Calculated properties

PBE0@PBE predicts that rhombohedral sodium hexafluoroarsenate(V) (R3̄, no. 148) has a calculated E_g of 8.6 eV.

PBE gives Pb3HfTi2O9 (Pm) (remark: doubtful) a hole eff. mass (directional harmonic avg.) of 0.543 m0.

PBEsol predicts that ordered ZnSe₀.₅Te₀.₂₅S₀.₂₅ (Amm2, no. 38) has a calculated E_g of 0.6 eV.

PET-OMAD-S (machine-learned potential) predicts that alpha-tungstia (P4/ncc, no. 130) has a ΔE (vs. P21/c phase) of 2.61 meV atom⁻¹.

MACE-MPA-0 (machine-learned potential) gives GdYbAl2O6 (P-3m1) an isotropic shear modulus μ (Hill approximation) of 55.27 GPa, a Young's modulus (Voigt–Reuss–Hill average) of 146.1 GPa, an elastic modulus C11 of 175.6 GPa, an elastic modulus C12 of 96.84 GPa, an elastic modulus C13 of 112.1 GPa and an elastic modulus C33 of 274.7 GPa.

PET-OMat-S (machine-learned potential) gives Nb₃V₂CN₄ (R3̄m, no. 166) a lowest zone-center optical phonon frequency (negative if imaginary) of 81.17 cm⁻¹.

LDA gives nickel(II) hexachlorostannate(IV) (R3, no. 146) a lowest zone-center optical phonon frequency (negative if imaginary) of 105.6 cm⁻¹.

revPBE+D3(BJ) predicts that ordered Cd₀.₅Hg₀.₅S₀.₅Se₀.₅ (R3m, no. 160) has a lowest zone-center optical phonon frequency (negative if imaginary) of 18.90 cm⁻¹.

PBE predicts that 24R-carborundum has a cell length a of 3.095 Å, a c-axis lattice parameter of 60.73 Å, a mass density of 3.171 g/cc, a mean NN distance of 1.895 Å, a distance from silicon to the closest atom in its first coordination shell of 1.894 Å and a longest Si–neighbour distance in the first coordination sphere of 1.903 Å. In experiments on it, a = 3.073, c = 52.78 Å (21R). In experiments on SiC (6H, P63mc), the density is 3.21 g/cm³.

PBE predicts that Ti₃VO₈ (Cm, no. 8) (biaxial ε_∥ = -1.5%, (001) plane) has a magnetic moment per atom of 0.1 μ_B/atom.

WC predicts that Ga2PAs (P3m1) has a calculated E_g^dir of 0.806 eV. In experiments on GaP0.5As0.5 (alloy, F-43m), the smallest direct gap is 2.04 eV (polycrystal, 1e+17 carriers per cm³, 300 K, electroreflectance).

PBEsol predicts that CsCl-type cobalt monoaluminide (at a pressure of 10 GPa) (remark: doubtful) has a mean magnitude of the group velocity on the Fermi surface of 3.106 10⁵ m/s.